Within a fit to the RPA's screening (on r²SCAN's bands), Lu2O2Se (space group P-3m1) is found to have a range-separation parameter μ of 1.41 Å⁻¹.

Within a fit to the RPA's screening (on r²SCAN's bands), the potassium tin hydride KSnH3 (space group Cm) is found to have a range-separation parameter μ of 1.10 Å⁻¹.

CdGe2S4 (space group I-4) was studied in a fit to the RPA's screening (on r²SCAN's bands), where its range-separation parameter μ equals 1.23 Å⁻¹.

Ag4SeS (space group Amm2) was studied in a fit to the RPA's screening (on r²SCAN's bands), where its range-separation parameter μ equals 1.26 Å⁻¹.

Cs2GeBr2F4 (space group I4/mmm) was studied in a fit to the RPA's screening (on r²SCAN's bands), where its range-separation parameter μ equals 1.28 Å⁻¹.

Within a fit to the RPA's screening (on r²SCAN's bands), defect chalcopyrite CdGa2S4 (space group I-4) is found to have a range-separation parameter μ of 1.25 Å⁻¹.

Within a fit to the RPA's screening (on r²SCAN's bands), KAuS (space group Cmcm) is found to have a range-separation parameter μ of 1.19 Å⁻¹.

the zinc telluride ZnTe was studied in a fit to the RPA's screening (on r²SCAN's bands), where its range-separation parameter μ equals 1.17 Å⁻¹.